DFT results

cubic strontium tin oxide in Pm3̄m by r²SCAN+rVV10 => CBM effective mass 0.24 m_0
triclinic FeAl₁₅Sn₈O₃₂ in P1 by r²SCAN (remark: the magnetic order is undecided) => maximum magnetic moment on an individual atom 3.66 Bohr magnetons, net magnetization 0.07 T, energy change from FM to the most stable non-FM ordering 0.0 meV per magnetic atom
orthorhombic LaAsS in Pnma by r²SCAN+rVV10 => bulk elastic modulus 75 GPa
tetragonal BeAl₂SiN₄ in I4̄2m by r²SCAN+rVV10 => total magnetic moment per atom 0.00 μB/atom